Simulation summary

## YSc₂Ga₃N₆ [C2], on the lattice of YSc2Al3N6
DFT (LDA) results
hole mass (harmonic mean over directions): 0.471 m_e

## ilmenite-type LiNbO3 [R-3], +1.2% biaxial strain in the (0001) plane
PET-OMat-S (machine-learned potential) results
lowest optical phonon at the zone centre (negative if imaginary): 151.0 cm⁻¹

## TiCuAl₂ [Imm2], +1.5% uniaxial strain along [010]
DFT-PBE results
longest distance from Cu to its first shell of neighbours: 2.930 Å

## cubic SrF2 [Fm-3m], -2% biaxial strain in the (110) plane
HSE06@PBE results
calculated smallest direct gap: 9.246 eV

## PdCoO₂ delafossite
revPBE results
remark: doubtful
density of states within about 0.2 eV of the Fermi level: 0.147 states/eV per atom

## PbCaZr₂O₆ [I4̄2m]
HSE06@PBE results
calculated band gap: 4.55 eV

## AgCuF₂ [P4/mmm]
SevenNet-l3i5 (machine-learned potential) results
lowest optical phonon at the zone centre (negative if imaginary): -170.6 cm⁻¹

## CsLiS [P6₃/mmc]
DFT-PBE results
calculated smallest direct gap: 2.277 eV

## orthorhombic PtSi [Pnma], +3% biaxial strain in the (100) plane
DFT-PBE results
density of states within about 0.2 eV of the Fermi level: 0.257 states/eV per atom

## CoNiGeSi [Pmm2], -3% biaxial strain in the (100) plane, other dimensions held
SevenNet-0 (machine-learned potential) results
energy relative to the unstrained cell: 32.01 meV/atom
mean in-plane stress, positive in tension: -14.78 GPa

## La3LuO6 [Cm]
MACE-MPA-0 (machine-learned potential) results
volume: 15.8 Å³/atom

## MgHgAs₂O₇ [C2]
DFT-PBEsol results
mean electron effective mass: 0.31 m_e